DFT results

crystal  space group  case  method  remark  result  experiment
Sc8InSe6S6  P-3m1  -  DFT-r2SCAN  -  theoretical band-gap energy 0.00 eV  -
orthorhombic Sc₂SbS  Pnma  (210) face  DFT-r2SCAN  -  surface energy 0.97 J m⁻²  -
MgVO2  R-3m  -  r2SCAN+U+rVV10  -  density 4.65 g cm⁻³; energy above the lowest-energy combination of other phases -4 meV per atom  -
CsTa4Si8N16  P-6m2  -  r2SCAN+rVV10  -  density 5.68 g cm⁻³; energy above the lowest-energy combination of other phases 53 meV per atom; energy of cohesion 6.43 eV per atom  -
cubic Pb₂Y₂O₇  Fd3̄m  -  DFT-r2SCAN  -  mean atomic volume 13.8 Å^3/atom  -
cubic sodium bismuthate  Pn3̄  -  DFT-r2SCAN  -  G-modulus 17 GPa; E-modulus 47 GPa  -
BaY4Ga4  Pmmn  -  r2SCAN+rVV10  -  E_surf for the lowest-energy termination of the most easily formed face 0.36 J m⁻²; work function of the most stable termination of the lowest-energy surface 2.44 eV  -
rhombohedral ordered ScGa₀.₅Al₀.₅O₃  R3m  -  HSE06+D3  -  mean atomic volume 10.5 Å^3/atom  -
Rb4Y3BiO8  P63/mmc  -  r2SCAN+rVV10  -  G-modulus 48 GPa; E-modulus 122 GPa  -
ThMg35B72  Amm2  -  DFT-r2SCAN  -  mean atomic volume 9.8 Å^3/atom  -
monoclinic SbO₂(OH)·H₂O  P2₁  -  r2SCAN+rVV10  -  enthalpy of formation -1.26 eV per atom  -
rhombohedral MgAl₂SiO₆  R3  -  r2SCAN+rVV10  -  density 3.95 g cm⁻³; energy above the lowest-energy combination of other phases 79 meV per atom; energy of cohesion 6.29 eV per atom  -
tetragonal TiCoGa₅  P4/mmm  (112) face, spin-unpolarized  r2SCAN+rVV10  -  surface energy 1.26 J m⁻²  -
HgBeTe2  I-42d  -  DFT-r2SCAN  -  enthalpy of formation -0.31 eV per atom  -
orthorhombic Gd₂Cr₃O₁₂  Fddd  -  DFT-r2SCAN  the magnetic order is undecided  largest atomic magnetic moment 6.85 Bohr magnetons; μ_0M_s 0.00 T; energy by which FM order is favored over the best competing order 0.0 meV per magnetic atom  -
trigonal Hf₂Ti₃N₄  P3̄m1  -  DFT-r2SCAN  -  B_0 242 GPa  -
tetragonal potassium tetraperoxotantalate  I4̄2m  -  PBE0  -  theoretical min. direct gap 6.33 eV; density 3.78 g cm⁻³; energy above the lowest-energy combination of other phases 119 meV per atom  -
Pt6PbSn  I4/mmm  -  DFT-r2SCAN  -  density 16.77 g cm⁻³; energy of cohesion 5.22 eV per atom; DOS at the Fermi level 0.78 per eV per atom  -
tetragonal ordered Li₃In₀.₂₅Al₀.₇₅Sb₂  P4̄  (110) face  r2SCAN+rVV10  -  surface energy 0.60 J m⁻²  -
cubic VFeRuAl  F4̄3m  neutral Fe monovacancy (v_Fe), at the Fe-rich extreme  DFT-r2SCAN  -  formation energy E_f 2.01 eV  -
NbCoGe  F-43m  -  Slack's formula on r2SCAN's elastic constants  -  Slack-model lattice thermal conductivity κ_L at 300 K 43.8 W m⁻¹ K⁻¹  -
orthorhombic mercuric iodide  Ibam  -  HSE06+D3  -  theoretical min. direct gap 2.61 eV; density 6.62 g cm⁻³; energy above the lowest-energy combination of other phases 39 meV per atom  HgI2 (P42/nmc): band gap 2.13 eV (300 K), density 6.4 g/cm³ (300 K)
rhombohedral Tm₅Te₈  R3̄m  neutral Te monovacancy (V_Te), at the Te-rich extreme  r2SCAN+rVV10  -  formation energy E_f 0.79 eV  -
pyrochlore yttrium pyrogermanate  -  (211) face  DFT-r2SCAN  -  surface energy 1.81 J m⁻²  -
tetragonal BaAgSF  P4/nmm  -  r2SCAN+rVV10  -  G-modulus 29 GPa; E-modulus 74 GPa  -
triclinic Ca₂₃ThHfW₇O₄₈  P1̄  -  r2SCANh  -  theoretical band-gap energy 3.32 eV  -
triclinic TlTaF₈  P1̄  -  DFT-r2SCAN  -  mean atomic volume 18.0 Å^3/atom  -
rhombohedral CaLaO₂  R3̄m  -  r2SCANh  -  mean atomic volume 15.3 Å^3/atom  -
NbAsO5  P-1  -  DFT-HSE06  -  theoretical min. direct gap 4.06 eV  -
orthorhombic Cs₂SrF₄  Pbam  -  r2SCAN+rVV10  -  G-modulus 12 GPa; E-modulus 31 GPa  -
bixbyite-type samaria  -  ion: H, by: interstitial, directions: 3  PBEsol (on a learned potential's structures, which DFT didn't relax again where its forces were small, with any size correction from that potential's own relaxations)  -  3D percolation barrier for interstitial H migration 0.94 eV  -
Sb2O3  P21/m  -  DFT-r2SCAN  -  density 5.19 g cm⁻³; energy of cohesion 4.10 eV per atom  Sb2O3 (phase not stated): density 5.75 g/cm³ (specific gravity of pigment), cohesive energy 4.14 eV per atom (heats of formation)